DFT results

PBE run on titanium vanadium oxide TiV₃O₈ (#25) finished: magnetization M = 0.2 μB/atom
LDA run on mercury titanium oxide HgTiO₃ (#74) finished: formation energy per atom = -2.2 eV atom⁻¹
PBE run on BaTaO3 (Pm-3m) finished: density of electronic states g(E) within roughly 0.2 eV on either side of the Fermi level = 0.244 states/eV per atom, isotropic shear modulus μ (Hill approximation) = 92.86 GPa, polycrystalline Young's modulus (Hill) = 237.2 GPa, second-order elastic constant C11 = 340.4 GPa, second-order elastic constant C12 = 96.06 GPa, second-order elastic constant C44 = 77.20 GPa
PBEsol run on tin tungsten oxide Sn₂WO₅ (#12) finished: hole effective mass mh* harmonically averaged over directions = 1.766 m0
PBE run on Sc₂HfSiO₇ (#8) finished: Hf-site bond length averaged over the 4 nearest neighbours = 1.971 angstrom
SevenNet-l3i5 (machine-learned potential) run on Fe3Ge (Pm-3m) finished: lowest optical phonon frequency at Γ (imaginary shown as negative) = 122.1 cm-1
PBE+U run on LaY3Mn4O12 (P-42m) finished: cell length a = 5.477 angstrom, length of lattice vector c = 7.821 angstrom
PBE run on PbZnSSe (R3m) finished: volume per atom = 27 Å³ per atom
PBEsol run on Ga2AlAs3 (P3m1), +0.8% biaxial strain in the (0001) plane finished: lowest optical phonon frequency at Γ (imaginary shown as negative) = 54.21 cm-1
PBEsol run on ytterbium indium antimonide YbIn₂Sb₂ (#164) (remark: doubtful) finished: density of electronic states g(E) within roughly 0.2 eV on either side of the Fermi level = 0.500 states/eV per atom
SevenNet-0 (machine-learned potential) run on Cs₂CuSbF₆ (#123) finished: volume per atom = 21 Å³ per atom
LDA run on barium palladium antimonide BaPd₂Sb₂ (#123), keeping the BaPd₂As₂ lattice finished: density of electronic states g(E) within roughly 0.2 eV on either side of the Fermi level = 0.269 states/eV per atom
MS2 run on CsCl-type LuIr, (001) biaxial strain, ε = +1% finished: energy difference ΔE with respect to the unstrained lattice = 2.626 meV atom⁻¹, direction-averaged in-plane stress σip (positive for tension) = 2.471 GPa
r²SCAN run on ThGeSe (#139), -2.4% strain applied along the [100] axis finished: length of lattice vector c = 17.77 angstrom, ρ_calc = 8.855 g/cm³, mean nearest-neighbour distance = 2.961 angstrom, minimum first-shell distance around Th = 3.018 angstrom, longest Th bond length in the first coordination shell = 3.182 angstrom, mean ε_trans = 0.665 %; vs experiment: unstrained ThGeSe (phase not stated): density 8.75 g/cm³ (tetragonal, experimental density)
PBE+D3(BJ) run on Mo2SSe2Te (P3m1), P3m1 order with 4% unlike pairs finished: formation energy per atom = -0.6 eV atom⁻¹
HSE06@PBE run on molybdenum sulfide MoS₂, sheet, ε_biax = +2.4% in plane finished: calculated Eg^dir = 1.878 eV